Simulation summary

| Compound | Space group | Theory | Mean atomic volume of the MLFF-optimized structure [Å^3/atom] | MLIP formation energy (MLIP-relaxed structures) [eV per atom] | Machine-learned force field energy above the hull of competing phases at MLFF-optimised geometries [meV/atom] |
|---|---|---|---|---|---|
| La2Mg3Pd | P4332 | the learned potential PET-MAD, at its own relaxed structure and not DFT's | 24.75 | -0.312 | 110 |